{"compound": "CrHf2Si2(100) surface", "space_group": "P4/mbm", "system": "9.6 Å film", "method": "HSE", "calculated bandgap [eV]": 0.00}
{"compound": "Mn2RhAuSb2", "space_group": "P-4m2", "method": "SevenNet-l3i5 (machine-learned potential)", "remark": "doubtful: the cell and its end members may not have kept one structure", "alloy formation enthalpy from the F-43m parent compounds MnRhSb and MnAuSb [meV per atom]": -38.76}
{"compound": "TaCo4Ga3", "space_group": "I4/mmm", "method": "HSE", "magnetization M [Bohr magnetons per atom]": 0.42}
{"compound": "Mn2CuGe2", "space_group": "Pmma", "system": "neutral interstitial C atom, 30-atom cell, from the pure elements", "method": "MACE-MPA-0 (machine-learned potential)", "formation enthalpy [eV]": 1.53}
{"compound": "alpha′-InAg3", "method": "HSE", "remark": "doubtful", "electronic DOS in a window of about ±0.4 eV centered on the Fermi energy [states/eV per atom]": 0.285}
{"compound": "WNb2Si2(100) surface", "space_group": "P4/mbm", "system": "9.8 Å film", "method": "HSE12s", "remark": "doubtful: it includes the strain energy of another functional's geometry", "γ_surf [J/m2]": 2.69}
{"compound": "AgSe2O5", "space_group": "P-1", "system": "neutral vacant Se site (site 2 of 2), 32-atom cell, from the pure elements", "method": "HSE06+D3(BJ)", "remark": "doubtful: it includes the strain energy of another functional's geometry", "formation enthalpy [eV]": 3.54}
{"compound": "Al2Co3Fe", "space_group": "P4/mmm", "system": "Ni-for-Co substitution (8-fold site), 1 in 12", "method": "r²SCAN", "remark": "doubtful: the cells may be in different spin or electronic states, so their differences needn't come from the stated change", "electronic DOS in a window of about ±0.4 eV centered on the Fermi energy [states/eV per atom]": 0.280, "spin polarization around the Fermi energy [%]": 27.89, "M_tot per cell [μ_B]": 21.89}
{"compound": "SZO", "space_group": "Pnma", "system": "Mo-for-Zr substitution, 12.5% Mo", "method": "DD-RSH-CAM", "calculated electronic gap between occupied and empty levels [eV]": 3.332, "M_tot per cell [μ_B]": 2}
{"compound": "double perovskite IrZnLa2O6(010) surface", "system": "5.7 Å film", "method": "vdW-DF-C09", "E_vac − E_CBM [eV]": 4.36}
{"compound": "iron monoaluminide(010) surface", "space_group": "Imma", "system": "8.0 Å film", "method": "GGA-PBEsol", "magnetization M [Bohr magnetons per atom]": 0.97}
{"compound": "Cu3P2O8", "space_group": "R3", "system": "As-for-P substitution (site 1 of 2), 1 in 4", "method": "r2SCAN+D3(BJ)", "remark": "not the ground state", "M_tot per cell [μ_B]": 6, "maximum atom-resolved spin moment [μ_B]": 0.699}
{"compound": "cinnabar (mercury sulfide)", "space_group": "P3_221", "system": "Cr-for-Hg substitution, 1 in 12", "method": "rVV10", "ΔE_sub [eV]": 0.03}
{"compound": "Pb5SnS3Te3", "space_group": "Cm", "method": "r²SCAN", "ΔH_f [eV per atom]": -0.50}
{"compound": "Ni6PtMn5", "space_group": "Pmmm", "system": "neutral interstitial O atom, 24-atom cell", "method": "GGA-PBEsol", "remark": "doubtful: the result may have an error that comes from the set-up or the analysis", "maximum atom-resolved spin moment [μ_B]": 3.289}
{"compound": "InHg2LiS4", "space_group": "Pmn2_1", "method": "GGA-PBEsol", "ΔH_f [eV per atom]": -0.58}